DFT results

We ran r2SCAN+SOC on tetragonal HfTi2InB (P4/mmm, #123) and found that its density of states within about 0.2 eV of the Fermi level is 0.625 states/eV per atom.
We ran SCAN+rVV10 on monoclinic Zr2CoNi (P21/m, #11) (biaxially strained by -0.5% in the (001) plane) and found that its density of states within about 0.2 eV of the Fermi level is 0.815 states/eV per atom.
When tetragonal CaIrMnSi2 (I-4m2, #119) is calculated with PBEsol+SOC, the density of states within about 0.2 eV of the Fermi level is 0.404 states/eV per atom, the largest spin moment on one atom is 2.511 μB and the largest orbital moment on one atom, in size is 0.078 μB.
We ran OFR2 on tetragonal ordered Ba0.5Sr0.25Ca0.25 (P4mm, #99) and found that its density of states within about 0.2 eV of the Fermi level is 1.266 states/eV per atom and its mean Fermi velocity is 2.036 10⁵ m/s.
When C15 HfCr2 is calculated with PBEsol, the density of states within about 0.2 eV of the Fermi level is 0.572 states/eV per atom.
We ran PBEsol on tetragonal Pd4PtAg4 (I4/mmm, #139) and found that its density of states within about 0.2 eV of the Fermi level is 0.526 states/eV per atom.
We ran r2SCAN on rhombohedral Ta2Mo3Ni (R-3m, #166) (lattice parameters set to Ta2V3Ni values) and found that its density of states within about 0.2 eV of the Fermi level is 1.035 states/eV per atom, its Drude plasma energy (mean over directions) is 4.382 eV, its Drude plasma energy (in the basal plane) is 4.566 eV, its Drude plasma energy (along c) is 3.988 eV, its resistivity times mean free path, ρλ (mean over directions) is 8.643 10⁻¹⁶ Ω m² and its resistivity times mean free path, ρλ (in the basal plane) is 8.256 10⁻¹⁶ Ω m².
When tetragonal CaY2InO (P4/mmm, #123) is calculated with LDA (VWN), the density of states within about 0.2 eV of the Fermi level is 0.442 states/eV per atom.
We ran vdW-DF3-opt1 on rhombohedral Y2GaTe (R-3m, #166) and found that its density of states within about 0.2 eV of the Fermi level is 0.435 states/eV per atom and its mean Fermi velocity is 5.009 10⁵ m/s.
We ran mBEEF on Sc2AuAg3 (P4mm) and found that its density of states within about 0.2 eV of the Fermi level is 0.363 states/eV per atom.
When Zr2PdCu3In2 (P-4m2) is calculated with r2SCAN, the density of states within about 0.2 eV of the Fermi level is 0.238 states/eV per atom.
We ran r2SCAN+SOC on orthorhombic La2Zn3Ge (Pmm2, #25) and found that its density of states within about 0.2 eV of the Fermi level is 0.833 states/eV per atom.
We ran LDA on tetragonal TiAs (titanium arsenide) (P4/nmm, #129) and found that its density of states within about 0.2 eV of the Fermi level is 0.669 states/eV per atom and its mean Fermi velocity is 3.800 10⁵ m/s.
When ScPtPdIn (F-43m) (-3.6% biaxial strain in the (111) plane) is calculated with LDA, the density of states within about 0.2 eV of the Fermi level is 0.468 states/eV per atom and the mean Fermi velocity is 6.625 10⁵ m/s.
When Cu2Ge3S2Se3 (R3m) (at 0.5 GPa) is calculated with mTASK, the density of states within about 0.2 eV of the Fermi level is 0.454 states/eV per atom.
We ran r2SCAN on monoclinic Sr2SnPbSi (Pm, #6) (biaxially strained by -1.2% in the (010) plane) and found that its density of states within about 0.2 eV of the Fermi level is 0.321 states/eV per atom, its energy relative to the unstrained cell is 2.638 meV/atom and its mean in-plane stress, positive in tension is -1.141 GPa.